Simulation summary

SiGe [Pmma]
functional: PET-OMAD-S (machine-learned potential)
compression modulus: 76 GPa

tetragonal indium gallium nitride InGaN2 [P-4m2, No. 115], +2% uniaxial strain along [100], other dimensions held
functional: PBE+D3(BJ)
strain energy: 4.407 meV/atom
applied uniaxial stress (σ > 0 for tension): 5.095 GPa

hexagonal zirconium tungsten boride ZrWB4 [P-6m2, No. 187]
functional: optB86b-vdW
calculated Eg: 0.00 eV

Cu2MnPtS4 [I-42m]
functional: MACE-MPA-0 (machine-learned potential)
arithmetic mean of the Voigt and Reuss shear moduli: 15.08 GPa
E_VRH: 42.18 GPa
C11: 80.66 GPa
C12: 64.98 GPa
C13: 64.62 GPa
C33: 74.72 GPa